## N_O point defect close to the interface of amorphous SiO2 on amorphous InGaZnO4, 0.3 Å from interface 1 in a-SiO2, coordinated by 1 In, 1 Si and 1 Zn
TASK results
remark: one site in one model; a metastable level in HSE06; includes a wider rearrangement of the stack; the same calculation in HSE06 missed its lab check
thermodynamic charge-state transition energy (+1/0) measured from the valence band top of amorphous InGaZnO4: 0.57 eV

## N_O point defect close to the interface of amorphous Al2O3 on amorphous InGaZnO4, in the amorphous InGaZnO4, 2.7 Å away from interface 2
HSE06 results
remark: one site in one model; one charge is only metastable; the glass itself may hold the carrier; the defect moves or rebonds away from this site; a nearby site is lower; a lower state of another sort isn't counted; includes a wider rearrangement of the stack; an unsure charge correction; this method missed its lab check
thermodynamic charge-state transition energy (+4/+3) measured from the valence band top of amorphous InGaZnO4: 2.92 eV

## oxygen interstitial close to the amorphous HfO2/amorphous InGaZnO4 interface, 1.1 Å into amorphous InGaZnO4 from interface 1, bonded to 1 Hf + 1 O + 1 Zn at charge +2 and to 2 In + 1 Zn at charge -2
HSE06 results
remark: one site in one model; the glass itself may hold the carrier; includes a wider rearrangement of the stack; the defect moves or rebonds away from this site; not converged with the cell's size; this method missed its lab check
thermodynamic charge-state transition energy (-1/-2) measured from the valence band top of amorphous InGaZnO4: 1.77 eV
EC − Et (-1/-2, a-InGaZnO4): 0.86 eV
thermodynamic charge-state transition energy (-1/-2) measured from the valence band top of amorphous HfO2: 1.51 eV
EC − Et (-1/-2, a-HfO2): 4.05 eV